DFT results

t-phase HfO₂ (space group P42/nmc) with 6.25 cation% La and 6.25 cation% V, stress-free, one quasi-random Hf28La2V2O64 cell | DFT-LDA (remark: not checked against measurements; the tetragonal cell is distorted, and is tetragonal only on average; the cell is held, and may deform if free) | mean optical dielectric constant 5.34
Sn-doped tetragonal ZrO₂ (P42/nmc) with 6.25% of the cation sites substituted, clamped to the polar phase's (001) plane at 0% biaxial strain, in its own lowest orientation, one quasi-random Zr30Sn2O64 cell | DFT (PBEsol) (remark: not checked against measurements) | mean optical dielectric constant 5.51
Pca2₁ HfO₂ with 6.25% Ag on cation sites, compensated by vacancies on 4.69% of O sites, stress-free, one quasi-random Hf30Ag2O61 cell | r2SCAN meta-GGA (remark: not checked against measurements) | mean optical dielectric constant 4.69
tetragonal (P42/nmc) HfO2 with Al on 6.25% of the cation sites and W on 3.12% of the cation sites, stress-free, one quasi-random Hf29Al2WO64 cell | DFT-LDA (remark: not checked against measurements; the tetragonal cell is distorted, and is tetragonal only on average) | mean optical dielectric constant 5.12
La-P co-doped m-Hf₀.₅Zr₀.₅O₂ (P21/c), 3.12 cat% La and 3.12 cat% P, stress-free, one quasi-random Hf15Zr15LaPO64 cell | HSE06 hybrid DFT (remark: not checked against measurements) | mean optical dielectric constant 4.32
monoclinic (P21/c) HfO2 with Al on 3.12% of the cation sites, Sc on 3.12% of the cation sites and compensating vacancies on 1.56% of the O sites, stress-free, one quasi-random Hf30AlScO63 cell | DFT-LDA (remark: not checked against measurements) | mean optical dielectric constant 4.92
tetragonal (P42/nmc) phase of HfO₂ with cation-site Sc on 6.25% of cation sites and anion-site H on 3.12% of anion sites, stress-free, one quasi-random Hf30Sc2O62H2 cell | r2SCAN meta-GGA (remark: not checked against measurements; the cell is held, and may deform if free) | mean optical dielectric constant 4.73
La-W co-doped m-HfO₂ (P21/c), 6.25 cat% La and 3.12 cat% W, stress-free, one quasi-random Hf29La2WO64 cell | r²SCAN+rVV10 (remark: not checked against measurements) | mean optical dielectric constant 4.66
ZrO₂:Sc,H (P21/c monoclinic) with 3.12% cation-site Sc and 1.56% anion-site H, stress-free, one quasi-random Zr31ScO63H cell | r2SCAN meta-GGA (remark: not checked against measurements) | mean optical dielectric constant 4.84